First-principles data

We ran r2SCAN+rVV10 on the reaction Si-O + H2 → Si-H + H-O of one molecule with one Si-O bond in organosilicate glass (SiCOH) with one methyl group to each Si (modelled as Si22C22O33H66) (at one 1.63 Å bond picked as typical, with the attacked Si bonded to 3 O and 1 C, and the leaving O to 2 Si at an angle of 148° to the bond, in the product) (remark: the glass is a bond-switching model) and found that its Si–O distance for the scissile bond (attacked to departing atom) is 2.95 angstrom, its distance between the attacked Si and the attacking H of the molecule is 1.48 angstrom, its distance d(H–H) between the molecule's attacking atom and the atom being transferred is 2.88 angstrom and its separation between the departing oxygen and the hydrogen being transferred is 0.97 angstrom.
We ran GGA-PBEsol on the Ge–vacancy pair in Nb (at the lowest point of the migration energy curve) (remark: this method missed its lab check) and found that its lowest eigenvalue of the elastic dipole tensor (positive for lattice expansion) is -14.3 eV, its median of the three elastic dipole tensor eigenvalues (positive when the crystal tends to expand) is -14.3 eV and its P1 (elastic dipole principal values ordered P1 ≥ P2 ≥ P3, positive for dilatation of the crystal) is -11.2 eV.
When a Ga atom (neighbours O at 1.85, 1.90 and 1.93 Å; H at 1.76 Å; nearest metal Ga at 2.89 Å; 1.75 Å from the defect) at an O vacancy holding one H (charge 0; as H on metal; the missing O was bonded to 3 Ga; nearest metals Ga at 1.7 Å, Ga at 1.8 Å, Ga at 2.1 Å, Ga at 3.4 Å and Ga at 3.4 Å) in amorphous Ga2O3 is calculated with HSE06 on r2SCAN geometries (remark: not checked against measurements; a learned potential made the glass; this method's Ga and In couplings were 30 to 70% too small in two measured radicals; the isotropic part lacks core polarization; this form is never the stable one in HSE06), the isotropic hyperfine parameter for ⁶⁹Ga is 483 MHz, the smallest-magnitude principal value of the ⁶⁹Ga hyperfine tensor is 457 MHz, the intermediate-magnitude principal value of the ⁶⁹Ga hyperfine tensor is 459 MHz and the principal ⁶⁹Ga hyperfine coupling constant of largest magnitude is 535 MHz.
We ran optB88-vdW//rev-vdW-DF2 on an adlayer of acac on Si-terminated CoSi2(111) (1.49 nm² cell, acac: acetylacetonate) (remark: not checked against measurements; the surface itself rearranges; a forced packing, past saturation) and found that its average formation energy per adsorbate at a coverage of 6.1 nm⁻², relative to gas-phase CH4, H2O and H2 is 5.53 eV.
We ran r2SCAN+rVV10 on H2 adsorbed on W native oxide, modeled as a-WO3 with 4.1 OH/nm² (supercell area of 1.46 nm²) (remark: not checked against measurements; one patch of a glass that a learned potential made) and found that its molecular adsorption energy (negative if bound) is -0.10 eV.
When the reaction [C4H9O3P]H* + Hf(NMe2)4 → [C4H9O3P]Hf(NMe2)3* + HNMe2 (Hf(NMe2)4 = tetrakis(dimethylamido)hafnium) at a full inhibitor layer of butylphosphonic acid (bound by BuPO3H2 + OH* → PC4H10O3* + H2O; 4.7 per nm²) on amorphous Ta2O5 with 4.7 OH per nm² (1.27 nm² cell, gas at 10 Pa) is calculated with transition-state theory on optB88-vdW//r2SCAN+rVV10 (remark: not checked against measurements; an unconfirmed saddle; one patch of a glass that a learned potential made; the separated products may be too high; the slab has a lower form; with estimated vibrations), the base-10 logarithm of the per-site net rate in s⁻¹ at 150 °C, assuming no competing reactions is -7.0, the base-10 logarithm of the per-site net rate in s⁻¹ at 250 °C, assuming no competing reactions is -6.4 and the base-10 logarithm of the per-site net rate in s⁻¹ at 350 °C, assuming no competing reactions is -6.0.
We ran RPBE on atomic O adsorbed on bare TaC(100) (coverage 0.78 per nm²) (remark: a bond of the surface opens) and found that its shortest O(adsorbate)-Ta(surface) bond length is 1.75 angstrom.
We ran ωB97M-V//r2SCAN+rVV10 on the ligand transfer F* + HI → I* + HF, which hands I to a top Si atom (originally bonded to 3 O and 1 F) on α-cristobalite SiO2(101) slab with a surface concentration of 4.9 F atoms per nm² (cell area 1.63 nm²) (remark: not checked against measurements) and found that its binding energy of the reactant on the surface before reaction (negative if bound) is -0.25 eV, its E_rxn, isolated reactants to isolated products is 0.71 eV, its energy of reaction from the isolated reactants to the adsorbed products, without desorption is 0.51 eV and its ΔE_des of the gaseous product is 0.20 eV.
When the reaction Mo(MeCp)(CO)2(NO) → Mo(MeCp)(CO)(NO)* + CO (Mo(MeCp)(CO)2(NO) = dicarbonyl(methylcyclopentadienyl)(nitrosyl)molybdenum) on amorphous TiO2 surface bearing 4.1 OH groups per nm² (supercell area of 1.46 nm²) is calculated with optB88-vdW//r2SCAN+rVV10 (remark: not checked against measurements; one patch of a glass that a learned potential made), the energy of the adsorbed products relative to the separated reactants is 0.18 eV, the ΔE, separated reactants → separated products is 0.34 eV, the reaction energy between isolated reactants and isolated products, surface annealed is 0.18 eV and the energy required to desorb the gaseous product is 0.15 eV.
We ran r2SCAN+rVV10 on a neutral Si atom on Ga's site in H-covered GaN(0001)-2×2 with N adatoms (1.05 nm² cell) (remark: this method missed its lab check; the polar slab has an unscreened field) and found that its segregation energy from the fifth atomic layer to the top atomic layer (a covered site) (negative if favourable) is -0.36 eV, its segregation energy from the fifth atomic layer to the top atomic layer (a site that bears an adatom) (negative if favourable) is 0.37 eV and its E_seg (atomic layer 5 → 3, negative if favorable) is -0.34 eV.
When the V_Al–H complex in Al3Nb (I4/mmm, No. 139) (energetically preferred site on the aluminum sublattice, hydrogen adjacent to 2 Nb and 2 Al) is calculated with RPBE on rescaled r2SCAN geometries (remark: not checked against measurements; it has a very soft mode at the vacancy, so its vibrations are rough), the H–vacancy binding energy (relative to interstitial H, positive for attraction, with r2SCAN ZPE correction) is 0.84 eV.
When an ordered monolayer of the amine C10H6F17N (R-NH2 → RNH2*, R = 1H,1H,2H,2H-perfluorodecyl) on bare W(110) (2.36 molecules per nm², 1 per cell) is calculated with optB88-vdW on rev-vdW-DF2 geometries (remark: this kind of calculation missed its lab check; such changes were mostly too negative; noisy by about 0.05 eV), the ΔWF upon coating is -1.28 eV.